Ga$_3$AlP$_4$ [P-43m], Ga-site Ta (Ta$_\text{Ga}$), an ordered alloy
functional: DD-RSH-CAM
zero phonon line (electron capture at charge +1): 1.33 eV
relaxation energy (electron capture at charge +1): 0.12 eV
emission peak if radiative (electron capture at charge +1): 1.20 eV
emission width at 300 K (electron capture at charge +1): 0.19 eV

tausonite (STO), Ti-site Ir (Ir$_\text{Ti}$)
functional: DD-RSH-CAM
remark: a charge may not be stable
zero phonon line (electron capture at charge +1): 2.19 eV
relaxation energy (electron capture at charge +1): 0.87 eV
mean phonon energy (electron capture at charge +1): 86 meV
lower bound on the Huang Rhys factor (electron capture at charge +1): 10.2
classical barrier to nonradiative capture (electron capture at charge +1): 0.50 eV
emission peak if radiative (electron capture at charge +1): 1.32 eV

Si$_2$CN$_4$ (silicon carbodiimide nitride) [Aea2], Si-site Ru (Ru$_\text{Si}$)
functional: DFT-HSE06
zero phonon line (electron capture at charge 0): 3.08 eV
relaxation energy (electron capture at charge 0): 1.03 eV
mean phonon energy (electron capture at charge 0): 102 meV
classical barrier to nonradiative capture (electron capture at charge 0): 1.03 eV
emission peak if radiative (electron capture at charge 0): 2.05 eV
emission width at 300 K (electron capture at charge 0): 0.78 eV

zircon (ZrSiO$_4$), Si-site Sn (Sn$_\text{Si}$)
functional: r²SCAN with HSE06 band edges
zero phonon line (hole capture at charge -2): 5.03 eV
relaxation energy (hole capture at charge -2): 1.43 eV
mean phonon energy (hole capture at charge -2): 57 meV
lower bound on the Huang Rhys factor (hole capture at charge -2): 24.9
classical barrier to nonradiative capture (hole capture at charge -2): 2.27 eV
emission width at 300 K (hole capture at charge -2): 0.75 eV

Al$_2$SbAs [P-4m2], Cr interstitial defect (Cr$_\text{i}$), an ordered alloy
functional: DD-RSH-CAM
remark: a lower state may be missing; a charge may not be stable; this method missed its lab check on levels
zero phonon line (electron capture at charge +2): 1.17 eV
relaxation energy (electron capture at charge +2): 0.15 eV
mean phonon energy (electron capture at charge +2): 31 meV
lower bound on the Huang Rhys factor (electron capture at charge +2): 4.6
classical barrier to nonradiative capture (electron capture at charge +2): 1.82 eV
emission peak if radiative (electron capture at charge +2): 1.03 eV

GaAlSb2 [P-4m2], Cr on Al's site, an ordered alloy
functional: r²SCAN+rVV10 with HSE06 band edges
remark: this method missed its lab check on levels
zero phonon line (hole capture at charge -1): 0.60 eV
relaxation energy (hole capture at charge -1): 0.08 eV
emission width at 300 K (hole capture at charge -1): 0.15 eV

zinc blende ZnSe [F-43m], Zn-site Nb (Nb$_\text{Zn}$)
functional: DFT-HSE06
zero phonon line (electron capture at charge +2): 2.02 eV
relaxation energy (electron capture at charge +2): 0.29 eV
mean phonon energy (electron capture at charge +2): 25 meV
lower bound on the Huang Rhys factor (electron capture at charge +2): 11.7
classical barrier to nonradiative capture (electron capture at charge +2): 2.57 eV
emission peak if radiative (electron capture at charge +2): 1.73 eV

GaAl$_3$P$_4$ [P-43m], Ga-site Pb (Pb$_\text{Ga}$), an ordered alloy
functional: DD-RSH-CAM
remark: this method missed its lab check on levels
zero phonon line (hole capture at charge 0): 1.92 eV
relaxation energy (hole capture at charge 0): 0.22 eV
mean phonon energy (hole capture at charge 0): 42 meV
lower bound on the Huang Rhys factor (hole capture at charge 0): 5.1
classical barrier to nonradiative capture (hole capture at charge 0): 3.37 eV
emission peak if radiative (hole capture at charge 0): 1.70 eV

MgAl2O4 spinel [Fd-3m], Si on O's site
functional: r²SCAN with HSE06 band edges
remark: an unsure finite-size correction
zero phonon line (hole capture at charge +3): 3.99 eV
relaxation energy (hole capture at charge +3): 1.98 eV
mean phonon energy (hole capture at charge +3): 61 meV
lower bound on the Huang Rhys factor (hole capture at charge +3): 32.5
classical barrier to nonradiative capture (hole capture at charge +3): 0.51 eV
emission width at 300 K (hole capture at charge +3): 0.90 eV

cristobalite-like germanium diselenide [I-42d], W interstitial defect (W$_\text{i}$)
functional: DD-RSH-CAM
remark: a lower state may be missing; this method missed its lab check on levels
zero phonon line (hole capture at charge +1): 1.48 eV
relaxation energy (hole capture at charge +1): 0.22 eV
mean phonon energy (hole capture at charge +1): 21 meV
lower bound on the Huang Rhys factor (hole capture at charge +1): 10.5
classical barrier to nonradiative capture (hole capture at charge +1): 1.76 eV
emission peak if radiative (hole capture at charge +1): 1.25 eV

InAlP$_2$ [P-4m2], P-site Sn (Sn$_\text{P}$)
functional: DD-RSH-CAM
remark: this method missed its lab check on levels
zero phonon line (electron capture at charge 0): 1.36 eV
relaxation energy (electron capture at charge 0): 0.29 eV
mean phonon energy (electron capture at charge 0): 28 meV
lower bound on the Huang Rhys factor (electron capture at charge 0): 10.4
classical barrier to nonradiative capture (electron capture at charge 0): 0.96 eV
emission peak if radiative (electron capture at charge 0): 1.06 eV

zinc blende aluminium phosphide, Au interstitial defect (Au$_\text{i}$)
functional: DD-RSH-CAM
remark: a lower state may be missing; a charge may not be stable; this method missed its lab check on levels
zero phonon line (hole capture at charge 0): 2.19 eV
relaxation energy (hole capture at charge 0): 0.34 eV
mean phonon energy (hole capture at charge 0): 30 meV
classical barrier to nonradiative capture (hole capture at charge 0): 2.49 eV
emission peak if radiative (hole capture at charge 0): 1.85 eV
emission width at 300 K (hole capture at charge 0): 0.33 eV

zinc-blende ZnS [F-43m], interstitial Ar
functional: r²SCAN with HSE06 band edges
remark: the carriers may be the host's own; a lower state may be missing
zero phonon line (electron capture at charge +2): 1.98 eV

Ge$_4$Se$_3$S [P-1], Ge-site Ru (Ru$_\text{Ge}$), an ordered alloy, on the 2i site with 1 S + 2 Se neighbours at a mean 2.53 Å
functional: DD-RSH-CAM
remark: a charge may not be stable
zero phonon line (hole capture at charge -1): 1.11 eV
relaxation energy (hole capture at charge -1): 0.38 eV
mean phonon energy (hole capture at charge -1): 17 meV
lower bound on the Huang Rhys factor (hole capture at charge -1): 22.8
classical barrier to nonradiative capture (hole capture at charge -1): 0.34 eV
emission peak if radiative (hole capture at charge -1): 0.72 eV

HfZrO$_4$ (HZO) [Cmmm], Zr-site Sr (Sr$_\text{Zr}$)
functional: r²SCAN with HSE06 band edges + a polaron self-interaction correction
zero phonon line (electron capture at charge -1): 4.48 eV
relaxation energy (electron capture at charge -1): 1.32 eV
mean phonon energy (electron capture at charge -1): 51 meV
lower bound on the Huang Rhys factor (electron capture at charge -1): 26.1
classical barrier to nonradiative capture (electron capture at charge -1): 1.90 eV
emission width at 300 K (electron capture at charge -1): 0.70 eV

YAl$_3$N$_4$ [Cm], Al-site Pb (Pb$_\text{Al}$), an ordered alloy, on the 2a site with 4 N neighbours at a mean 1.96 Å
functional: r²SCAN with HSE06 band edges
remark: a charge may not be stable; this method missed its lab check on levels
zero phonon line (hole capture at charge 0): 1.96 eV
relaxation energy (hole capture at charge 0): 0.77 eV
mean phonon energy (hole capture at charge 0): 51 meV
lower bound on the Huang Rhys factor (hole capture at charge 0): 15.1
classical barrier to nonradiative capture (hole capture at charge 0): 0.47 eV
emission width at 300 K (hole capture at charge 0): 0.53 eV

MgZnSe$_2$ [P-4m2], B interstitial defect (B$_\text{i}$), an ordered alloy
functional: DFT-HSE06
remark: a lower state may be missing; a charge may not be stable; this method missed its lab check on levels
zero phonon line (hole capture at charge 0): 2.33 eV
relaxation energy (hole capture at charge 0): 1.26 eV
emission peak if radiative (hole capture at charge 0): 1.07 eV
emission width at 300 K (hole capture at charge 0): 0.63 eV

Dy2O3 [Ia-3], Rh on Dy's site, on the 8a site with 6 O neighbours at a mean 2.28 Å
functional: DFT-HSE06
zero phonon line (electron capture at charge +1): 3.68 eV
relaxation energy (electron capture at charge +1): 0.81 eV
mean phonon energy (electron capture at charge +1): 69 meV
lower bound on the Huang Rhys factor (electron capture at charge +1): 11.8
classical barrier to nonradiative capture (electron capture at charge +1): 2.52 eV
emission peak if radiative (electron capture at charge +1): 2.86 eV

c-boron phosphide, B-site Nb (Nb$_\text{B}$)
functional: r²SCAN with HSE06 band edges
remark: a charge may not be stable
zero phonon line (electron capture at charge +1): 1.30 eV

orthorhombic PZO, O-site As (As$_\text{O}$), on the 4e site with 2 Zr + 2 Pb neighbours at a mean 2.33 Å
functional: r²SCAN with HSE06 band edges
remark: this method missed its lab check on levels
zero phonon line (electron capture at charge 0): 2.24 eV
relaxation energy (electron capture at charge 0): 0.83 eV
mean phonon energy (electron capture at charge 0): 41 meV
classical barrier to nonradiative capture (electron capture at charge 0): 0.60 eV
emission width at 300 K (electron capture at charge 0): 0.53 eV

cubic La2O3 [Ia-3], Mg on La's site, on the 8a site with 6 O neighbours at a mean 2.45 Å
functional: r²SCAN with HSE06 band edges
remark: this method missed its lab check on levels
zero phonon line (electron capture at charge 0): 3.93 eV
relaxation energy (electron capture at charge 0): 1.37 eV
mean phonon energy (electron capture at charge 0): 47 meV
lower bound on the Huang Rhys factor (electron capture at charge 0): 29.0
classical barrier to nonradiative capture (electron capture at charge 0): 1.20 eV
emission width at 300 K (electron capture at charge 0): 0.70 eV

Al$_8$SbAs$_7$ [F-43m], Sb-site B (B$_\text{Sb}$), an ordered alloy
functional: DD-RSH-CAM
remark: may be too deep
zero phonon line (electron capture at charge -1): 1.09 eV